Computed values

## GeSn11 (P31m), [0001]–[1-100] shear strain: +4.5%
DFT-PBEsol results
N(E) within ~0.4 eV of EF: 0.105 states/eV per atom
elastic strain energy: 3.913 meV/atom
shear stress component: 0.828 GPa

## Mn2Ga2Si (P-3m1), moments aligned ferromagnetically
mBEEF results
N(E) within ~0.4 eV of EF: 0.499 states/eV per atom
spin polarization around the Fermi energy: -20.95 %
max. atomic spin moment ms: 2.384 μB

## Fe8Co3Pt2Ni3 (Amm2), -1.6% biaxial strain in the (100) plane
DFT-r2SCAN results
N(E) within ~0.4 eV of EF: 0.709 states/eV per atom
spin polarization around the Fermi energy: -62.62 %
max. atomic spin moment ms: 3.012 μB

## L12 LaPd3
DFT-HSE06 results
N(E) within ~0.4 eV of EF: 0.197 states/eV per atom

## Pt3Rh2CuAl6 (Cmmm)
DFT (LDA) results
N(E) within ~0.4 eV of EF: 0.314 states/eV per atom

## Pt10SeS7 (P1)
r²SCAN+rVV10 results
N(E) within ~0.4 eV of EF: 0.289 states/eV per atom

## HfZrTaO6 (Cmmm)
MVS results
N(E) within ~0.4 eV of EF: 0.509 states/eV per atom

## Nb2Ni (Fmmm), Fmmm order
DFT (LDA) results
N(E) within ~0.4 eV of EF: 0.878 states/eV per atom